## Co2WSi3 (No. 115)
LDA results
remark: doubtful: the gap is so narrow that the bands may be crossed or inverted
computed smallest direct gap: 0.447 eV

## Ag2Te2Se (No. 12)
r2SCAN results
DOS within ~0.2 eV of E_F: 0.524 states/eV per atom

## C6H6N4O2 (No. 2), under biaxial strain of +1.5% in the (001) plane
r2SCAN+D3(BJ) results
elastic strain energy: 0.387 meV/atom
average in-plane stress (tensile positive): 0.369 GPa

## In3Na2TiO6 (No. 12)
r2SCAN results
mass density: 4.887 g/cc
average distance from each atom to its closest neighbor: 2.079 Å
length of lattice vector a: 12.53 Å
b lattice parameter: 9.999 Å
cell parameter along the c axis: 5.837 Å
lattice parameter β (conventional cell): 96.92 deg